Calculated properties

When V_O+S near the SiO₂/Si₀.₇₅Ge₀.₂₅(001) interface, with the Si₀.₇₅Ge₀.₂₅ strained to Si (0.3 Å into the Si0.75Ge0.25 from interface 1) is calculated with HISS (remark: one site in one model; not checked against measurements), the sulfur binding energy (positive when bound, relative to the free atom) for a charge-conserving reaction at q = 0 is 4.84 eV, the binding energy relative to an isolated S atom (positive if bound) with the Fermi level at the valence band maximum of Si₀.₇₅Ge₀.₂₅ is 4.84 eV, the energy cost of removing the bound S as a free atom with EF at mid-gap of Si₀.₇₅Ge₀.₂₅ is 4.84 eV and the energy released on binding a free S atom with the Fermi level at the bottom of the Si₀.₇₅Ge₀.₂₅ conduction band is 4.84 eV.
We ran HISS on oxygen-vacancy–sulfur complex near the interface of an amorphous HfO₂ film on amorphous InGaZnO₄ (5.7 Å into the amorphous HfO2 from interface 1) (remark: one site in one model; a lower structure may be missing; the passivant doesn't stay bonded at the defect; includes a wider rearrangement of the stack; an unsure charge correction; not checked against measurements) and found that its S binding energy with EF at the valence band edge of a-InGaZnO₄ (free-atom reference, positive = bound) is 17.00 eV, its E_bind of S (isolated-atom reference, positive = stable against loss of the atom), EF at mid-gap of amorphous InGaZnO₄ is 9.90 eV and its E_bind of S (isolated-atom reference, positive = stable against loss of the atom), EF at the amorphous InGaZnO₄ CBM is 2.79 eV.